Si, gold substitutional (AuSi), charge 0, spin 1/2, about C1 symmetry, nucleus: Si with 4 Si at 2.35 to 2.36 Å, 5.96 Å from the atom with the most spin
functional: HSE06
remark: not the lowest state that a search found; the ground state is unsure
net spin within the atom's Voronoi cell: 0.030 electrons
local s-channel spin population (PAW-sphere projection): 0.002 electrons
spin-up minus spin-down p occupation in the atom's PAW sphere: 0.010 electrons
d-orbital spin population in the atom's PAW sphere: 0.002 electrons

4H-SiC, cobalt dopant on a silicon site (CoSi), 4H polytype, charge -2, spin 3/2, on the hexagonal site of Si, about C3v symmetry, nucleus: Si with 4 C at 1.83 to 1.90 Å, 3.07 Å from the atom with the most spin, mean of 3 alike
functional: PBEsol on HSE06 geometries
net spin within the atom's Voronoi cell: 0.022 electrons